Crystal & Space group & System & Theory & Calculated band-gap energy [eV] & measured \\
\hline
trigonal Be2CdMgTe4 & P3m1 & - & TASK & 2.78 & - \\
ZrWV2C4 & C2/m & - & r²SCAN & 0.00 & - \\
tetragonal Li2MoTe4 & I-42m & at 1 GPa & HSE & 0.50 & - \\
monoclinic Ca2GaPd6 & C2/m & - & r²SCAN & 0.00 & - \\
trigonal BaIrO6Sc & P312 & - & DFT-LDA & 0.00 & - \\
hexagonal AuCNb2 & P6_3/mmc & +2% biaxial strain in the (11-20) plane & PBEsol+DMFT & 0.00 & - \\
TaWC2 & Imm2 & - & AM05 & 0.00 & - \\
monoclinic HfSi8Ti2Zr & Pm & +1.6% biaxial strain in the (100) plane & optB88-vdW & 0.00 & - \\
La3Ga5SnO14 & P321 & -2% biaxial strain in the (0001) plane & HSE & 5.29 & unstrained La3Ga5SnO14 (langasite family, P321): band gap = 4.6 eV \\
triclinic AsP2Sr & P-1 & - & GGA-PBEsol & 0.23 & - \\
orthorhombic CoFe3Ni7Pt & Pmmm & +1% biaxial strain in the (001) plane, other dimensions held & HSE & 0.00 & - \\
LiNbO3-type O3TiZn & - & - & B1WC & 4.42 & O3TiZn (R-3): band gap = 3.06 eV \\
orthorhombic Mg3O8P2 & Cmce & on the lattice of Mg3V2O8 & HSE & 6.01 & - \\
monoclinic CGe3Si2 & Cm & at 12 GPa & SCAN & 0.00 & - \\
Mn3Al3SiGe2 & Aem2 & - & PBEsol0 & 2.72 & - \\
triclinic CdPb5S2Se4 & P1 & on the lattice of CdHg5S2Se4 & HSE & 0.80 & - \\
rhombohedral Pb4S4SeZn & R3m & - & HSE & 1.00 & - \\
GeS2 & I-42d & -1.5% uniaxial strain along [001] & RS-DDH & 4.13 & unstrained GeS2 (phase not stated): band gap = 3.4 eV \\
monoclinic ordered HfS1.5Se0.5 & Cm & - & CAM-B3LYP & 4.53 & - \\
orthorhombic CMo2NTi2 & Imm2 & -4.5% biaxial strain in the (100) plane & DFT-LDA & 0.00 & - \\
RhSn2 & Cmce & - & r²SCAN+SOC & 0.00 & RhSn2 (C16, I4/mcm): band gap = 0 eV (a metal, no gap) \\
rhombohedral CaCl6Li2Pb & R3 & -3% uniaxial strain along [0001] & r²SCAN-L & 4.31 & - \\
monoclinic AgAuK2Te2 & C2/m & - & PBE0-1/3 & 2.96 & - \\
vacancy-ordered double perovskite Cs2I6Te & - & - & optB88-vdW & 1.30 & optical gap = 1.59 eV (approximate, UV-visible diffuse reflectance) \\